| crystal | system | functional | remark | result |
|---|---|---|---|---|
| bare (111)-oriented copper surface | ordered monolayer of the alkyne C10H18 (R-C≡CH → RCC* + ½ H2, R = octyl) | BEEF-vdW on rev-vdW-DF2 geometries | this kind of calculation missed its lab check | packing density with the lowest energy per molecule (out of 3.64, 4.55 and 5.21) 3.64 molecules/nm² |
| bare (0001)-oriented ruthenium surface | ordered monolayer of the carboxylic acid C12H24O3 (R-COOH → RCOO* + ½ H2, R = 11-hydroxyundecyl) | optB88-vdW on rev-vdW-DF2 geometries | this kind of calculation missed its lab check | packing density with the lowest energy per molecule (out of 3.97, 4.54 and 5.29) 4.54 molecules/nm² |
| bare Cu₂O(111) surface | ordered monolayer of the thiol C6H5F9S (R-SH → RS* + H*, R = 1H,1H,2H,2H-perfluorohexyl, H* on a surface anion) | r2SCAN+rVV10 on rev-vdW-DF2 geometries | this kind of calculation missed its lab check; a non-stoichiometric surface may be more stable; at one density or more, includes a rearrangement of the surface | packing density with the lowest energy per molecule (out of 1.61, 2.15 and 3.23) 1.61 molecules/nm² |
| pristine (001) facet of monoclinic-phase HfO₂ | ordered monolayer of the phosphonic acid C12H27O3P (R-PO(OH)2 → RPO3H* + H*, R = dodecyl, H* on a surface anion) | BEEF-vdW on rev-vdW-DF2 geometries | this kind of calculation missed its lab check; at one density or more, includes a rearrangement of the surface; at one density or more, protons moved, so the layer isn't quite the equation's product | packing density with the lowest energy per molecule (out of 2.53 and 3.79) 2.53 molecules/nm² |
| bare (0001)-oriented α-Al₂O₃ substrate | ordered monolayer of the phosphonic acid C11H25O4P (R-PO(OH)2 → RPO3H* + H*, R = 11-hydroxyundecyl, H* on a surface anion) | rev-vdW-DF2 | this kind of calculation missed its lab check; at one density or more, protons moved, so the layer isn't quite the equation's product; at one density or more, includes a rearrangement of the surface | packing density with the lowest energy per molecule (out of 2.56, 3.41 and 5.11) 2.56 molecules/nm² |
| bare (110)-oriented molybdenum surface | ordered monolayer of the alcohol C12H26O (R-OH → RO* + ½ H2, R = dodecyl) | r2SCAN+rVV10 on rev-vdW-DF2 geometries | this kind of calculation missed its lab check | packing density with the lowest energy per molecule (out of 3.58, 4.09 and 4.77) 3.58 molecules/nm² |
| bare (0001)-oriented cobalt surface | ordered monolayer of the thiol C2H6S (R-SH → RS* + ½ H2, R = ethyl) | r2SCAN+rVV10 on rev-vdW-DF2 geometries | this kind of calculation missed its lab check | packing density with the lowest energy per molecule (out of 3.81, 4.76 and 5.44) 3.81 molecules/nm² |
| pristine (001) facet of monoclinic-phase WO₃ | ordered monolayer of the carboxylic acid C9H18O2 (R-COOH → RCOO* + H*, R = octyl, H* on a surface anion) | r2SCAN+rVV10 on rev-vdW-DF2 geometries | this kind of calculation missed its lab check; at one density or more, protons moved, so the layer isn't quite the equation's product | packing density with the lowest energy per molecule (out of 1.84 and 3.69) 3.69 molecules/nm² |
| bare (110)-oriented tungsten surface | ordered monolayer of the alcohol C4H10O (R-OH → RO* + ½ H2, R = butyl) | rev-vdW-DF2 | this kind of calculation missed its lab check | packing density with the lowest energy per molecule (out of 3.54, 4.04 and 4.72) 3.54 molecules/nm² |
| pristine (101) face of TiO₂ in the anatase structure | ordered monolayer of the phosphonic acid C10H6F17O3P (R-PO(OH)2 → RPO3H* + H*, R = 1H,1H,2H,2H-perfluorodecyl, H* on a surface anion) | optB88-vdW on rev-vdW-DF2 geometries | this kind of calculation missed its lab check | packing density with the lowest energy per molecule (out of 2.07, 2.58 and 3.45) 2.58 molecules/nm² |
| bare TiN(100) surface | ordered monolayer of the thiol C12H10S (R-SH → RS* + ½ H2, R = biphenyl-4-yl) | rev-vdW-DF2 | this kind of calculation missed its lab check | packing density with the lowest energy per molecule (out of 3.2, 3.74 and 4.48) 3.20 molecules/nm² |